formula & case & functional & remark & result \\
\hline
a-InZnO (In:Zn = 5:1) & O atom (bonded to 3 In; 2.55 Å from the defect) at an O vacancy holding one H (charge +1; as H on metal; the missing O was bonded to 4 In; nearest metals In at 2.1 Å, In at 2.2 Å, In at 2.2 Å, In at 2.4 Å and In at 3.8 Å) & HSE06 on r2SCAN geometries & such values missed their lab check; a learned potential made the glass; includes a lasting rearrangement of the glass & ¹⁷O quadrupolar coupling constant C_Q 5.89 MHz \\
amorphous InGaZnO_x (In/Ga/Zn molar ratio 3/1/1) & O atom (bonded to 2 In and 1 Ga; 2.90 Å from the defect) at an O vacancy holding two H (charge +2; as one H on metal and a hydroxyl; the missing O was bonded to 2 In and 1 Ga; nearest metals Ga at 1.7 Å, In at 2.3 Å, In at 2.9 Å, In at 3.3 Å and Zn at 3.4 Å) & LAK on r2SCAN geometries & such values missed their lab check; a learned potential made the glass; includes a lasting rearrangement of the glass & ¹⁷O quadrupolar coupling constant C_Q 5.65 MHz \\
amorphous Ga-Zn oxide (Ga:Zn = 2:1) & O atom (bonded to 3 Ga and 1 Zn; to 2 Ga and 1 Zn without the defect; 2.86 Å from the defect) at interstitial H (charge -1; as a hydroxyl; nearest metals Ga at 2.4 Å, Zn at 2.5 Å, Ga at 2.7 Å, Zn at 2.8 Å and Ga at 2.9 Å) & r2SCAN & such values missed their lab check; a learned potential made the glass; metals trap two of the electrons; includes a lasting rearrangement of the glass & ¹⁷O quadrupolar coupling constant C_Q -4.00 MHz; asymmetry parameter of the nuclear quadrupole interaction 0.32 \\
a-InGaO (In:Ga = 3:1) & O atom (bonded to 2 In and 2 Ga; 2.84 Å from the defect) at interstitial H (charge -1; as H on metal; nearest metals Ga at 1.6 Å, Ga at 2.9 Å, In at 2.9 Å, In at 3.0 Å and Ga at 3.2 Å) & r2SCAN & such values missed their lab check; a learned potential made the glass; usually not the lowest form at this charge & ¹⁷O quadrupolar coupling constant C_Q -2.94 MHz; asymmetry parameter of the nuclear quadrupole interaction 0.87 \\
amorphous In-Ga oxide (In:Ga = 1:2) & O atom (neighbours Ga at 1.81 Å (which has 4 O), In at 2.08 Å (5 O), In at 2.26 Å (5 O); 2.54 Å from the defect) at an O vacancy (charge 0; the missing O was bonded to 2 In and 1 Ga; nearest metals Ga at 1.5 Å, In at 1.8 Å, In at 2.3 Å, Ga at 3.4 Å and Ga at 3.4 Å) & HSE06 on r2SCAN geometries & such values missed their lab check; a learned potential made the glass & ¹⁷O quadrupolar coupling constant C_Q 6.39 MHz; asymmetry parameter of the nuclear quadrupole interaction 0.40 \\
a-InGaZnO4 (cooling rate 270 K/ps) & O atom (bonded to 4 In; to 3 In without the defect; 3.96 Å from the defect) at interstitial H (charge +1; as a hydroxyl; nearest metals Ga at 2.4 Å, Zn at 2.5 Å, Ga at 3.2 Å, Ga at 3.3 Å and In at 3.4 Å) & r2SCAN & such values missed their lab check; a learned potential made the glass & ¹⁷O quadrupolar coupling constant C_Q 3.57 MHz; asymmetry parameter of the nuclear quadrupole interaction 0.68 \\
amorphous Ga2O3 & O atom (bonded to 3 Ga; 2.39 Å from the defect) at an O vacancy (charge 0; the missing O was bonded to 4 Ga; nearest metals Ga at 1.2 Å, Ga at 1.7 Å, Ga at 2.2 Å, Ga at 2.5 Å and Ga at 3.5 Å) & HSE06 on r2SCAN geometries & such values missed their lab check; a learned potential made the glass & ¹⁷O quadrupolar coupling constant C_Q 4.38 MHz \\
amorphous InGaZnO_x (In/Ga/Zn molar ratio 2/3/1) & O atom (bonded to 2 In and 2 Zn; 3.16 Å from the defect) at an O vacancy (charge +2; the missing O was bonded to 2 Ga and 1 Zn; nearest metals Ga at 1.7 Å, Ga at 2.3 Å, Zn at 2.5 Å, Ga at 3.4 Å and Zn at 3.7 Å) & r2SCAN & such values missed their lab check; a learned potential made the glass; includes a lasting rearrangement of the glass & ¹⁷O quadrupolar coupling constant C_Q 2.41 MHz; asymmetry parameter of the nuclear quadrupole interaction 0.87 \\
amorphous In-Zn oxide (In:Zn = 1:3) & O atom (bonded to 2 In and 2 Zn; 3.65 Å from the defect) at an O vacancy with one H 3.7 Å away (charge -1; as H on metal; the missing O was bonded to 4 Zn; the metals nearest to the vacant site are Zn at 1.3 Å, Zn at 1.7 Å, Zn at 1.7 Å, Zn at 2.8 Å and In at 3.3 Å) & HSE06 on r2SCAN geometries & such values missed their lab check; a learned potential made the glass; it may ionize in a larger cell; metals trap two of the electrons, and in HSE06 such forms are almost never as stable as charge +1; includes a lasting rearrangement of the glass & ¹⁷O quadrupolar coupling constant C_Q -1.83 MHz \\
amorphous InGaZnO_x (In/Ga/Zn molar ratio 2/1/2) & O atom (of a hydroxyl; neighbours Zn at 1.99 Å (which has 4 O), Ga at 2.05 Å (6 O), Zn at 2.08 Å (5 O); H at 0.969 Å; 0.97 Å from the defect) at interstitial H (charge +1; as a hydroxyl; nearest metals Zn at 2.3 Å, Ga at 2.5 Å, Zn at 2.5 Å, In at 2.7 Å and Ga at 2.9 Å) & LAK on r2SCAN geometries & such values missed their lab check; a learned potential made the glass & ¹⁷O quadrupolar coupling constant C_Q -7.16 MHz; asymmetry parameter of the nuclear quadrupole interaction 0.61 \\
a-InGaO (In:Ga = 2:1) & O atom (bonded to 2 In and 1 Ga; 3.88 Å from the defect) at an O vacancy holding two H (charge +2; as one H on metal and a hydroxyl; the missing O was bonded to 1 In and 2 Ga; nearest metals Ga at 1.8 Å, Ga at 2.0 Å, In at 2.6 Å, In at 3.3 Å and In at 3.3 Å) & HSE06 on r2SCAN geometries & such values missed their lab check; a learned potential made the glass; includes a lasting rearrangement of the glass & ¹⁷O quadrupolar coupling constant C_Q 6.23 MHz \\
a-InGaO (In:Ga = 1:1) & O atom (bonded to 2 In and 1 Ga; 2.98 Å from the defect) at an O vacancy (charge +2; the missing O was bonded to 1 In and 2 Ga; nearest metals Ga at 2.1 Å, In at 2.3 Å, Ga at 2.4 Å, Ga at 3.0 Å and In at 3.5 Å) & HSE06 on r2SCAN geometries & such values missed their lab check; a learned potential made the glass & ¹⁷O quadrupolar coupling constant C_Q 5.78 MHz \\
amorphous InGaZnO_x (In/Ga/Zn molar ratio 1/1/2) & O atom (bonded to 1 Ga and 3 Zn; to 1 Ga and 2 Zn without the defect; 2.44 Å from the defect) at an O vacancy with one H 2.4 Å away (charge -1; as H on metal; the missing O was bonded to 1 In, 1 Ga and 2 Zn; the metals nearest to the vacant site are Zn at 1.5 Å, Zn at 1.6 Å, In at 2.0 Å, Ga at 3.0 Å and Ga at 3.6 Å) & r2SCAN & such values missed their lab check; a learned potential made the glass; it may ionize in a larger cell; metals trap two of the electrons, and in HSE06 such forms are almost never as stable as charge +1; includes a lasting rearrangement of the glass & ¹⁷O quadrupolar coupling constant C_Q 2.71 MHz; asymmetry parameter of the nuclear quadrupole interaction 0.17 \\
a-InGaO (In:Ga = 1:5) & O atom (bonded to 1 In and 2 Ga at 1.84 to 2.24 Å), melt-quench model no. 3, without defects & r2SCAN & such values missed their lab check; a learned potential made the glass & ¹⁷O quadrupolar coupling constant C_Q 5.34 MHz; asymmetry parameter of the nuclear quadrupole interaction 0.29 \\
a-InZnO (In:Zn = 2:1) & O atom (neighbours In at 2.11 Å (which has 5 O), In at 2.13 Å (5 O), In at 2.14 Å (5 O), Zn at 2.29 Å (3 O); 3.41 Å from the defect) at an O vacancy holding one H (charge -1; as H on metal; the missing O was bonded to 4 In; nearest metals In at 1.7 Å, In at 2.4 Å, In at 2.5 Å, In at 2.5 Å and Zn at 2.8 Å) & LAK on r2SCAN geometries & such values missed their lab check; a learned potential made the glass; it may ionize in a larger cell; metals trap two of the electrons, and in HSE06 such forms are almost never as stable as charge +1; includes a lasting rearrangement of the glass & ¹⁷O quadrupolar coupling constant C_Q 3.12 MHz; asymmetry parameter of the nuclear quadrupole interaction 0.70 \\
amorphous In-Zn oxide (In:Zn = 1:5) & O atom (bonded to 5 Zn; to 4 Zn without the defect; 2.98 Å from the defect) at an O vacancy (charge +2; the missing O was bonded to 4 Zn; nearest metals Zn at 2.1 Å, Zn at 2.4 Å, Zn at 2.5 Å, Zn at 3.1 Å and Zn at 3.2 Å) & LAK on r2SCAN geometries & such values missed their lab check; a learned potential made the glass; includes a lasting rearrangement of the glass & ¹⁷O quadrupolar coupling constant C_Q -1.23 MHz \\